Computed values

LDA gives RuNiAl2 in P4/mmm, no. 123 (remark: doubtful: it includes the strain energy of another functional's geometry) an E_f of -0.7 eV atom⁻¹.
MACE-MPA-0 (machine-learned potential) gives C18H8N4Se2 in C2/m (remark: doubtful: it includes the strain energy of another functional's geometry) an E_f of 0.1 eV atom⁻¹.